Calculated properties

Formula & Symmetry & Theory & Result \\
\hline
RbTlCu$_2$I$_4$ & I222 & r²SCAN+rVV10 & shortest Cu–I bond length 2.43 Å; shortest Tl–I bond length 3.49 Å; shortest Rb–I bond length 3.59 Å \\
Cs$_2$AgBr$_3$Cl & Amm2 & r²SCAN+rVV10 & shortest Ag–Cl bond length 2.46 Å; shortest Ag–Br bond length 2.57 Å; shortest Cs–Cl bond length 3.49 Å \\
LaIBr$_2$ & Cmcm & r²SCAN+rVV10 & shortest La–Br bond length 3.07 Å; shortest La–I bond length 3.24 Å \\
UPH & P$\bar{6}$m2 & DFT (r2SCAN) & shortest U–H bond length 2.22 Å; shortest U–P bond length 2.90 Å \\
Ba$_3$Sr$_3$AuIn$_2$ & P$\bar{6}$2m & DFT (r2SCAN) & shortest Sr–Au bond length 3.28 Å; shortest Ba–In bond length 3.73 Å \\
ScCoPtAl & F$\bar{4}$3m & DFT (r2SCAN) & shortest Co–Al bond length 2.68 Å; shortest Sc–Co bond length 2.68 Å; shortest Sc–Pt bond length 2.68 Å \\
Cs2Pb2UTe6 & C2/m & r²SCAN+rVV10 & shortest U–Te bond length 2.93 Å; shortest Pb–Te bond length 3.22 Å; shortest Cs–Te bond length 3.78 Å \\
SrMnF$_6$ & Fm$\bar{3}$m & r²SCAN+U & shortest Mn–F bond length 1.81 Å; shortest Sr–F bond length 2.40 Å \\